Computed values

1. BaLaCuSeS2 [Cmcm]: r2SCAN+rVV10 and r2SCAN average LO phonon energy 27 meV
2. Sr6N2Te3 [No. 139]: r2SCAN with spin–orbit coupling (remark: The undoped crystal's own electrons and holes change the coefficient by 10 μV/K or more up to 10¹⁸ per cm³ at 900 K, and the second set's often at heavier doping and lower temperature too. Those values hang on the gap, and on giving electrons and holes the same relaxation time. r2SCAN usually makes a gap too narrow. HSE06 gives these bands a gap of 1.59 eV) intrinsic σ/τ at 600 K 0.00028 ×10¹⁸ per Ω m s, intrinsic σ/τ at 900 K 0.016 ×10¹⁸ per Ω m s
3. V4AuGaC2 [P-6m2]: PBEsol with spin–orbit coupling ħω_ph at 50% of cumulative ρ(77 K) 15 meV
4. Sr3EuRhO6 [No. 167], T = 600 K: r2SCAN phonon frequency at which cumulative κ_lat reaches 50% of the total 64 cm-1, phonon frequency at which cumulative κ_lat reaches 90% of the total 180 cm-1